Calculated properties

The reaction PH2C(CH3)3(g) → PHC(CH3)3* + H* (dissociative adsorption) at the two atoms of one dimer (bare Si and bare Si) on 2×1-reconstructed Si(001), otherwise H-terminated (2.36 nm² cell) was studied in r2SCAN+rVV10 (remark: not checked against measurements), where its adsorption energy before reaction (negative if bound) equals -1.64 eV and its reaction energy from separated reactants to product equals -2.63 eV.